ordered Mg1.5Cd0.5IrSi (Cm) by r2SCAN => density of states within about 0.4 eV of the Fermi level 0.205 states/eV per atom
Ta4V3Rh (P4/mmm), Fe substituting for V (site 3 of 3), 1 in 12 by r2SCAN => lattice constant a 4.436 Å, lattice constant c 6.292 Å, mean distance from the doped site to its 8 nearest neighbours 2.685 Å, change in volume per atom -0.714 %
NaO2Cl (C2/c), (110) surface, 12.9 Å film by LDA => ionization energy 4.87 eV
ScCoBN (P4/nmm) by PET-OMat-S (machine-learned potential) => energy of formation -1.12 eV/atom
Sr2Ir(110) surface (Fm-3m), 7.6 Å film by PBEsol => work function 2.86 eV
PdFeCl4 (I-4) by r2SCAN-L => largest spin moment on one atom 3.540 μB
CdSnO3 (R3c), (11-20) surface, 8.3 Å film by HISS+SOC => computed band gap 3.08 eV; vs experiment: bulk CdSnO3 (perovskite): band gap 3.0 eV
Pt2Cu3Zn3 (Pmmm) by TM => density of states within about 0.4 eV of the Fermi level 0.296 states/eV per atom
Fe8Al5ZnGe2 (I4mm), far pair by r2SCAN => lattice constant a 5.604 Å, lattice constant c 24.84 Å, shortest distance between the two Zn atoms 5.180 Å
Ga3PAs2 (P3m1), Te-for-P substitution (site 2 of 2), 25% Te by DD-RSH-CAM (remark: doubtful) => net spin moment of the cell 0.000 μB, largest spin moment on one atom 0.000 μB
Sn5Se7 (C2/m) by LDA (remark: doubtful) => density of states within about 0.4 eV of the Fermi level 0.304 states/eV per atom
CaRh6As4 (P-6m2), Bi-for-As substitution (9-fold site), 1 in 12 by PBEsol => substitution energy 2.08 eV
Ni5InP (P4/mmm), S-for-P substitution, 1 in 4 by PBEsol+DMFT => largest lasting moment of a d shell in the paramagnet 0.054 μB, largest instantaneous moment of a d shell 0.986 μB
ScV2B6 (P6/mmm), Mn-for-vanadium substitution, 1 in 12 by SevenNet-0 (machine-learned potential) => substitution energy 0.85 eV
Cr2Pt9Cu (P4/mmm) by r2SCAN => density of states within about 0.4 eV of the Fermi level 1.035 states/eV per atom, spin polarisation near the Fermi level 33.52 %, largest spin moment on one atom 3.105 μB
LiCa2Y3S6 (C2/m) by SG4 => energy of formation -2.01 eV/atom
PdCu4Sb (F-43m) by HSE06 => density of states within about 0.4 eV of the Fermi level 0.331 states/eV per atom
TiNbMo6 (Amm2) by PBEsol => density of states within about 0.4 eV of the Fermi level 0.619 states/eV per atom
TiSiO4(100) surface (P-421m), 10.9 Å film by HSE06 => surface energy 0.77 J/m2
KCN (Pmmn), (001) surface, 21.1 Å film by LDA => ionization energy 6.40 eV
ordered Mg0.5Cd0.5S(010) surface (Cm), 4.1 Å film by PBEsol => ionization energy 6.38 eV
FeCo4Ga3 (P4/mmm), Os-for-Fe substitution, 1 in 4 by MS-B86bl (remark: doubtful) => net spin moment of the cell 23.84 μB
Ca2SnS4 (Pbam), neutral Ca-site vacancy, 28-atom cell by HSE06 => computed widest gap near the Fermi level 1.148 eV, computed gap between filled and empty levels 0.000 eV, net spin moment of the cell 1.999 μB, largest spin moment on one atom 0.212 μB; vs experiment: undoped Ca2SnS4 (orthorhombic): band gap 2.32 eV
Hf2Ni3CuAl2 (P3m1) by PBEsol => computed band gap 0.00 eV
Ni5GeSi (P4/mmm), Bi-for-Ge substitution, 1 in 4 by HISS => density of states within about 0.4 eV of the Fermi level 0.181 states/eV per atom
HfPtAl (P-62c), neutral Pt vacancy (10-fold site), 36-atom cell, from the pure elements by r2SCAN+D3(BJ)-ATM => defect formation energy 4.41 eV
β-InSe (P63/mmc), Hg-for-In substitution, 1 in 16 by HSE06+D3(BJ) (remark: doubtful) => net spin moment of the cell 0.500 μB, largest spin moment on one atom 0.047 μB
CrNi4(110) surface (I4/m), 11.7 Å film by r2SCAN => surface energy 2.91 J/m2
HfAuAl (P31m), neutral antisite Al on the Hf sublattice, 27-atom cell, from the pure elements by PBEsol => defect formation energy 0.83 eV
GdCu2In, slab model of the (110) surface, about 9 Å thick, with Lu for the outermost Gd by r2SCAN (remark: doubtful: this method may have relaxed the cell to another structure than the given one) => density of states within about 0.2 eV of the Fermi level 0.472 states/eV per atom, spin polarisation near the Fermi level -15.05 %
Cd4Zn4S3Se5 (P3m1), Ag substituting for Cd (site 2 of 4), 8.33% Ag by r2SCAN => lattice constant a 4.065 Å, lattice constant c 27.18 Å, mean distance from the doped site to its 4 nearest neighbours 2.556 Å, change in volume per atom -0.568 %
RhNi (I41/amd), neutral H interstitial, 36-atom cell by r2SCAN+SOC => density of states within about 0.4 eV of the Fermi level 1.513 states/eV per atom